DFT results

| Crystal | Space group | System | Functional | Energy of formation [eV per atom] | experiment |
|---|---|---|---|---|---|
| Gd3FeO6 | Cmc21 | - | r2SCAN+U | -3.30 | - |
| ZrRh31 | Pm-3m | NSP calculation | r²SCAN | -0.07 | - |
| YBi2O4Br | P4/mmm | - | r²SCAN | -2.17 | - |
| Pd32N | P-43m | NSP calculation | r²SCAN | 0.05 | - |
| tetragonal ruthenium sesquisilicide | - | - | r2SCAN+rVV10 | -0.60 | - |
| ordered MoSe0.5S1.5 | P21/m | - | r2SCAN+rVV10 | -0.93 | - |
| calcite-type cadmium carbonate | - | - | r2SCAN+rVV10 | -1.54 | formation enthalpy -750.6 kJ/mol (otavite, 298 K) |
| Bi3GeS6 | R-3 | - | r2SCAN+rVV10 | -0.33 | - |
| YFe2Ge2 | I4/mmm | - | r²SCAN | -0.48 | - |
| Ba2MgSn6 | P-3m1 | - | r²SCAN | -0.47 | - |
| MnPt2Al4 | R-3m | - | r2SCAN+rVV10 | -0.86 | - |
| Pb2CdTeO6 | P21/c | - | r2SCAN+rVV10 | -1.33 | - |
| La3Pd6Ga2 | Im-3m | - | r²SCAN | -0.84 | - |
| tin(II) bromide iodide | Pnma | - | r2SCAN+rVV10 | -0.69 | - |
| Mg7PdMo16O32 | I-42m | - | r2SCAN+U | -2.14 | - |
| BiAlSe3 | Cmc21 | - | r2SCAN+rVV10 | -0.69 | - |
| CaLaGe3 | Cmcm | - | r²SCAN | -0.72 | - |
| Mg7In5 | C2/m | - | r²SCAN | -0.09 | - |
| LaCuTeS | P21/c | - | r²SCAN | -1.50 | - |
| CuIn3Se5 | P1 | - | r²SCAN | -0.63 | - |
| La4PtCu3 | Pm | - | r²SCAN | -0.44 | - |
| Er5Pt2Bi | I4/mcm | - | r2SCAN+rVV10 | -1.06 | - |
| HfGe16Si15S48 | P1 | - | r2SCAN+D4 | -0.57 | - |
| KCu2NbS4 | Ama2 | - | r²SCAN | -1.00 | - |